Calculated properties

| Formula | Space group | Functional | Result | measured |
|---|---|---|---|---|
| hexagonal LiI (lithium iodide) | P63mc | r2SCAN+rVV10 | ρ 3.46 g cm⁻³; energy relative to competing phases -937 meV per atom; cohesive energy 2.90 eV per atom | LiI (Fm-3m): cohesive energy = 536.62 kJ/mol (standard enthalpy of atomisation at 298 K); LiI (NaCl structure, Fm-3m): density = 4.061 g/cm³ (298 K, X-ray density, X-ray diffraction) |
| monoclinic Ag2CdGeSeS3 | Cm | hybrid DFT (HSE06) | mean atomic volume 24.0 Å³ per atom | - |